Computed values

compound  symmetry  system  method  remark  result
B-ditantalum pentoxide  -  B interstitial, μi = μi(pure element) for every species  HSE06  a lower state may be missing; not checked against measurements  formation energy with Fermi level in mid gap -3.51 eV; most stable charge with Fermi level in mid gap 3 e; formation energy with Fermi level at valence band top (charge +3) -10.65 eV; formation energy with Fermi level at valence band top (charge +2) -6.49 eV
C  Fd-3m  interstitial N, with the pure elements as reservoirs  HSE06  a lower state may be missing; not checked against measurements  formation energy with Fermi level in mid gap 9.79 eV; most stable charge with Fermi level in mid gap 0.00 e; formation energy with Fermi level at valence band top (charge +1) 9.08 eV; formation energy with Fermi level at valence band top (charge 0) 9.79 eV; formation energy with Fermi level at valence band top (charge -1) 13.74 eV
zinc-blende indium monoantimonide  -  Ru interstitial, μi = μi(pure element) for every species  HSE06  an unsure finite-size correction; a lower state may be missing; the guest may have taken a host atom's site; a hybrid suits this metal reservoir poorly; not checked against measurements  formation energy with Fermi level in mid gap 2.34 eV; most stable charge with Fermi level in mid gap 1 e; formation energy with Fermi level at valence band top (charge +1) 2.16 eV; formation energy with Fermi level at valence band top (charge 0) 2.39 eV
GeSi3  P-4m2, No. 115  Pb atom occupying a Si lattice site, ordered alloy, Wyckoff 2g, site coordination 2 Si + 2 Ge, d_avg = 2.38 Å, all Δμ = 0 vs. the pure elements  r2SCAN with HSE06 band edges  not checked against measurements  formation energy with Fermi level in mid gap 1.18 eV; most stable charge with Fermi level in mid gap 0.00 e
paratellurite (tellurium(IV) oxide)  -  Zn interstitial, μi = μi(pure element) for every species  r2SCAN with HSE06 band edges  a lower state may be missing; not checked against measurements  formation energy with Fermi level in mid gap -0.08 eV; most stable charge with Fermi level in mid gap 2 e
InAl7N8  Cm  interstitial Mo, an ordered alloy, with the pure elements as reservoirs  rev-vdW-DF2 with HSE06 band edges  a lower state may be missing; an unsure finite-size correction; not checked against measurements  formation energy with Fermi level in mid gap 7.27 eV; most stable charge with Fermi level in mid gap 2 e
zinc-blende GeSi  F-43m, No. 216  Sn atom occupying a Si lattice site, μi = μi(pure element) for every species  HSE06  not checked against measurements  formation energy with Fermi level in mid gap 0.40 eV; most stable charge with Fermi level in mid gap 0.00 e; formation energy with Fermi level at valence band top (charge 0) 0.40 eV
α-gallium sesquioxide  -  Gd atom occupying a Ga lattice site, μi = μi(pure element) for every species  HSE06  the guest's 4f shell is frozen; not checked against measurements  formation energy with Fermi level in mid gap -2.51 eV; most stable charge with Fermi level in mid gap 0.00 e; formation energy with Fermi level at valence band top (charge +2) -3.41 eV; formation energy with Fermi level at valence band top (charge +1) -3.01 eV; formation energy with Fermi level at valence band top (charge 0) -2.51 eV
zinc-blende gallium monoarsenide  F-43m, No. 216  Sb atom occupying a Ga lattice site, μi = μi(pure element) for every species  HSE06  not checked against measurements  formation energy with Fermi level in mid gap 2.46 eV; most stable charge with Fermi level in mid gap 2 e; formation energy with Fermi level at valence band top (charge +2) 1.10 eV; formation energy with Fermi level at valence band top (charge +1) 1.88 eV; formation energy with Fermi level at valence band top (charge 0) 3.00 eV
YAG (yttrium aluminium garnet)  Ia-3d, No. 230  Mo interstitial, μi = μi(pure element) for every species  rev-vdW-DF2 with HSE06 band edges  a lower state may be missing; an unsure finite-size correction; not checked against measurements  formation energy with Fermi level in mid gap 6.00 eV; most stable charge with Fermi level in mid gap 3 e
CaF2  Fm-3m  Y on Ca's site, with the pure elements as reservoirs  HSE06  a hybrid suits this metal reservoir poorly; not checked against measurements  formation energy with Fermi level in mid gap -2.02 eV; most stable charge with Fermi level in mid gap 1 e; formation energy with Fermi level at valence band top (charge +1) -6.74 eV; formation energy with Fermi level at valence band top (charge 0) 2.10 eV
tetragonal magnesium difluoride  -  Si atom occupying a Mg lattice site, μi = μi(pure element) for every species  HSE06  not checked against measurements  formation energy with Fermi level in mid gap 2.83 eV; most stable charge with Fermi level in mid gap 2 e; formation energy with Fermi level at valence band top (charge +2) -6.64 eV; formation energy with Fermi level at valence band top (charge 0) 6.74 eV
wurtzite CdS  P63mc  interstitial Na, with the pure elements as reservoirs  r2SCAN+rVV10 with HSE06 band edges  a lower state may be missing; not checked against measurements  formation energy with Fermi level in mid gap -1.43 eV; most stable charge with Fermi level in mid gap 1 e
galena (PbS)  Fm-3m  Sn on Pb's site, with the pure elements as reservoirs  HSE06  not checked against measurements  formation energy with Fermi level in mid gap 0.44 eV; most stable charge with Fermi level in mid gap 0.00 e; formation energy with Fermi level at valence band top (charge +2) 0.26 eV; formation energy with Fermi level at valence band top (charge 0) 0.44 eV
ferroelectric lithium metaniobate  R3c, No. 161  La atom occupying a Nb lattice site, μi = μi(pure element) for every species  HSE06  a hybrid suits this metal reservoir poorly; not checked against measurements  formation energy with Fermi level in mid gap 2.10 eV; most stable charge with Fermi level in mid gap -2 e; formation energy with Fermi level at valence band top (charge +4) -1.99 eV; formation energy with Fermi level at valence band top (charge +2) 0.50 eV; formation energy with Fermi level at valence band top (charge -2) 7.33 eV
alpha-aluminum(III) oxide  R-3c, No. 167  La atom occupying an Al lattice site, μi = μi(pure element) for every species  HSE06  a hybrid suits this metal reservoir poorly; not checked against measurements  formation energy with Fermi level in mid gap 3.28 eV; most stable charge with Fermi level in mid gap 0.00 e; formation energy with Fermi level at valence band top (charge +2) 2.08 eV; formation energy with Fermi level at valence band top (charge +1) 2.57 eV; formation energy with Fermi level at valence band top (charge 0) 3.28 eV
2H-WSe2  P63/mmc  P on Se's site, with the pure elements as reservoirs  r2SCAN+rVV10 with HSE06 band edges  not checked against measurements  formation energy with Fermi level in mid gap 0.85 eV; most stable charge with Fermi level in mid gap -1 e
ScAl7N8  Cm, No. 8  Fe atom occupying a Sc lattice site, ordered alloy, elemental reference states for all atomic chemical potentials  HSE06  a hybrid suits this metal reservoir poorly; not checked against measurements  formation energy with Fermi level in mid gap 2.87 eV; most stable charge with Fermi level in mid gap 0.00 e; formation energy with Fermi level at valence band top (charge +2) 2.06 eV; formation energy with Fermi level at valence band top (charge +1) 2.19 eV; formation energy with Fermi level at valence band top (charge 0) 2.87 eV; formation energy with Fermi level at valence band top (charge -1) 6.44 eV
boron nitride  F-43m, No. 216  Co interstitial, μi = μi(pure element) for every species  r2SCAN with HSE06 band edges  a lower state may be missing; not checked against measurements  formation energy with Fermi level in mid gap 12.50 eV; most stable charge with Fermi level in mid gap 1 e
m-zirconium(IV) oxide  -  Fe atom occupying a Zr lattice site, μi = μi(pure element) for every species  r2SCAN with HSE06 band edges  not checked against measurements  formation energy with Fermi level in mid gap 7.22 eV; most stable charge with Fermi level in mid gap -1 e
m-hafnium(IV) oxide  -  Ti interstitial, μi = μi(pure element) for every species  HSE06  a lower state may be missing; a hybrid suits this metal reservoir poorly; not checked against measurements  formation energy with Fermi level in mid gap 0.12 eV; most stable charge with Fermi level in mid gap 3 e; formation energy with Fermi level at valence band top (charge +4) -10.59 eV; formation energy with Fermi level at valence band top (charge +3) -8.41 eV; formation energy with Fermi level at valence band top (charge +2) -5.16 eV; formation energy with Fermi level at valence band top (charge +1) -1.04 eV
cubic gallium monophosphide  -  Sb atom occupying a Ga lattice site, μi = μi(pure element) for every species  rev-vdW-DF2 with HSE06 band edges  not checked against measurements  formation energy with Fermi level in mid gap 3.02 eV; most stable charge with Fermi level in mid gap 1 e
hafnium zirconate  P-1, No. 2  Ti interstitial, ordered alloy, elemental reference states for all atomic chemical potentials  r2SCAN with HSE06 band edges  a lower state may be missing; not checked against measurements  formation energy with Fermi level in mid gap -0.43 eV; most stable charge with Fermi level in mid gap 3 e
beta-moly disilicide  P6222, No. 180  Na interstitial, μi = μi(pure element) for every species  HSE06  an unsure finite-size correction; a lower state may be missing; not checked against measurements  formation energy with Fermi level in mid gap 8.66 eV; most stable charge with Fermi level in mid gap 0.00 e; formation energy with Fermi level at valence band top (charge +1) 8.44 eV; formation energy with Fermi level at valence band top (charge 0) 8.66 eV
zinc-blende ZnTe  -  B atom occupying a Te lattice site, μi = μi(pure element) for every species  rev-vdW-DF2 with HSE06 band edges  not checked against measurements  formation energy with Fermi level in mid gap 3.91 eV; most stable charge with Fermi level in mid gap -2 e
ferroelectric lithium metatantalate  R3c, No. 161  Mo atom occupying a Li lattice site, μi = μi(pure element) for every species  HSE06  a hybrid suits this metal reservoir poorly; not checked against measurements  formation energy with Fermi level in mid gap 0.76 eV; most stable charge with Fermi level in mid gap 3 e; formation energy with Fermi level at valence band top (charge +4) -10.20 eV; formation energy with Fermi level at valence band top (charge +3) -7.47 eV; formation energy with Fermi level at valence band top (charge +2) -4.38 eV; formation energy with Fermi level at valence band top (charge +1) -0.05 eV
α-diarsenic triselenide  -  Na atom occupying an As lattice site, Wyckoff site 4e with 3 Se neighbors at an average distance of 2.42 Å, chemical potentials set to those of the pure elements  r2SCAN+rVV10 with HSE06 band edges  not converged with the cell's size; not checked against measurements  formation energy with Fermi level in mid gap -0.84 eV; most stable charge with Fermi level in mid gap 0.00 e
In3AlAs4  P-43m, No. 215  Cr atom occupying an Al lattice site, ordered alloy, elemental reference states for all atomic chemical potentials  HSE06  a hybrid suits this metal reservoir poorly; not checked against measurements  formation energy with Fermi level in mid gap 1.71 eV; most stable charge with Fermi level in mid gap 0.00 e; formation energy with Fermi level at valence band top (charge +1) 1.54 eV; formation energy with Fermi level at valence band top (charge 0) 1.71 eV; formation energy with Fermi level at valence band top (charge -1) 2.37 eV
zinc-blende aluminum monophosphide  F-43m, No. 216  Cl interstitial, μi = μi(pure element) for every species  rev-vdW-DF2 with HSE06 band edges  a lower state may be missing; not checked against measurements  formation energy with Fermi level in mid gap 1.44 eV; most stable charge with Fermi level in mid gap 1 e
anatase (titanium(IV) oxide)  -  Er atom occupying a Ti lattice site, μi = μi(pure element) for every species  rev-vdW-DF2 with HSE06 band edges  the guest's 4f shell is frozen; not checked against measurements  formation energy with Fermi level in mid gap 1.50 eV; most stable charge with Fermi level in mid gap -1 e
wurtzite InN  P63mc  W on In's site, with the pure elements as reservoirs  HSE06  an unsure finite-size correction; a hybrid suits this metal reservoir poorly; not checked against measurements  formation energy with Fermi level in mid gap -3.39 eV; most stable charge with Fermi level in mid gap 3 e; formation energy with Fermi level at valence band top (charge +3) -4.41 eV
lead zirconate titanate 50/50  R3m, No. 160  La atom occupying a Pb lattice site, site 3a, first shell 9 × O at 2.77 Å on average, μi = μi(elemental)  r2SCAN with HSE06 band edges  not checked against measurements  formation energy with Fermi level in mid gap -6.11 eV; most stable charge with Fermi level in mid gap 1 e